compound & symmetry & system & functional & remark & result \\
\hline
hexagonal rhenium diboride & No. 194 & crystal structure from r2SCAN & LAK & - & mean Fermi velocity 8.76 ×10⁵ m/s \\
underdense amorphous InGaZnO$_{4}$ of density 4.75 g/cm³ & - & O atom (bonded to 1 In, 1 Ga and 1 Zn; to 1 In, 1 Ga and 2 Zn without the defect; 3.20 Å from the defect) at interstitial H (charge -1; as a hydroxyl; nearest metals In at 2.5 Å, Zn at 2.6 Å, In at 2.8 Å, Zn at 2.8 Å and Zn at 2.8 Å) & r²SCAN & not checked against measurements; a learned potential made the glass; metals trap two of the electrons, and in HSE06 such forms are almost never as stable as charge +1; includes a lasting rearrangement of the glass; without the cell's charged background, about 0.2 eV higher per unit of positive charge; with the core hole its sign may differ & initial-state O 1s binding-energy shift (relative to its element's mean in the defect-free film) 0.02 eV; initial-state O 1s binding-energy shift (relative to the same atom without the defect) -0.26 eV \\